Computed values

Y3ScAs4 (Cmmm)
functional: r²SCAN
As 4p-band center vs. EF (occupied states): -2.36 eV

La2GeSb (Cmcm)
functional: r2SCAN+rVV10
Ge 4p-band center vs. EF (occupied states): -2.13 eV
5s-projected electron count per Sb site in the occupied bands: 1.5
Sb 5s-band center vs. EF (occupied states): -8.87 eV
5p-projected electron count per Sb site in the occupied bands: 3.6
Sb 5p-band center vs. EF (occupied states): -2.09 eV

Sn2AsP (R-3m)
functional: r²SCAN
As 4p-band center vs. EF (occupied states): -3.28 eV
3p-projected electron count per P site in the occupied bands: 3.7
P 3p-band center vs. EF (occupied states): -3.54 eV

Y4PTe3 (I4/mmm, tetragonal)
functional: r2SCAN+rVV10
Te 5p-band center vs. EF (occupied states): -4.59 eV

Yb2ZnS4 (Pnma)
functional: r²SCAN
S 3p-band center vs. EF (occupied states): -1.86 eV

BaCuUS4 (P2_1/m, monoclinic)
functional: r²SCAN
U 5f-band center vs. EF (occupied states): -0.70 eV
3p-projected electron count per S site in the occupied bands: 4.7
S 3p-band center vs. EF (occupied states): -3.03 eV

AmNi2GeP (I4mm)
functional: r²SCAN
Ge 4s-band center vs. EF (occupied states): -9.20 eV
4p-projected electron count per Ge site in the occupied bands: 2.8
Ge 4p-band center vs. EF (occupied states): -3.58 eV
3p-projected electron count per P site in the occupied bands: 3.6
P 3p-band center vs. EF (occupied states): -4.52 eV

Ba2MgIn2Sb4 (C2/m, monoclinic)
functional: r2SCAN+rVV10
Sb 5s-band center vs. EF (occupied states): -9.38 eV
5p-projected electron count per Sb site in the occupied bands: 4.0
Sb 5p-band center vs. EF (occupied states): -2.71 eV

Y4Te5Se (C2/m)
functional: r2SCAN+rVV10
Se 4p-band center vs. EF (occupied states): -3.94 eV

Y6PSe2S3 (C2/m)
functional: r²SCAN
S 3p-band center vs. EF (occupied states): -5.57 eV

LiLuCu2As2 (P-3m1)
functional: r²SCAN
As 4s-band center vs. EF (occupied states): -12.25 eV
4p-projected electron count per As site in the occupied bands: 4.2
As 4p-band center vs. EF (occupied states): -4.17 eV

Ag2BiGeTe4 (I-42m, tetragonal)
functional: r2SCAN+rVV10
Te 5p-band center vs. EF (occupied states): -3.10 eV